Calculated properties

formula & symmetry & system & functional & remark & result & observed \\
\hline
GaAlNAs & P3m1 & +1.6% equibiaxial strain in (0001) & DFT (r2SCAN) & - & DOS within ~0.2 eV of E$_{F}$ 0.082 states/eV per atom & - \\
MnB2 & P6/mmm & - & DFT (PBE) & not the ground state & DOS within ~0.2 eV of E$_{F}$ 0.319 states/eV per atom; mean magnitude of the group velocity on the Fermi surface 4.757 10⁵ m/s; spin polarisation near the Fermi level 1.15 %; maximum spin magnetic moment on a single atom 1.815 μB & ordered moment 2.6 μB (for Mn, 77 K) \\
Pd$_{4}$GeSi$_{3}$ & Pm & -3% equibiaxial strain in (010) & DFT (r2SCAN) & - & DOS within ~0.2 eV of E$_{F}$ 0.210 states/eV per atom; strain energy per atom 16.96 meV per atom; mean in-plane stress (negative in compression) -5.888 GPa & - \\
SnPtSe$_{4}$ & P2/m & - & vdW-DF2 & doubtful & DOS within ~0.2 eV of E$_{F}$ 0.074 states/eV per atom & - \\
GaBNP & Pm & - & DFT (r2SCAN) & - & DOS within ~0.2 eV of E$_{F}$ 0.051 states/eV per atom & - \\
AuPd2Ge & Fm-3m & - & WC & - & DOS within ~0.2 eV of E$_{F}$ 0.580 states/eV per atom; mean magnitude of the group velocity on the Fermi surface 6.145 10⁵ m/s & - \\
Sb2B3N5 & R3m & at 2.5 GPa & DFT (PBE) & - & DOS within ~0.2 eV of E$_{F}$ 0.255 states/eV per atom & - \\
TiVO$_{4}$ & Cmmm & -3% axial strain along [010] at fixed cross-section & DFT (PBE) & - & DOS within ~0.2 eV of E$_{F}$ 0.531 states/eV per atom; spin polarisation near the Fermi level 99.76 %; maximum spin magnetic moment on a single atom 0.946 μB; σ (uniaxial, tension positive) -14.53 GPa & - \\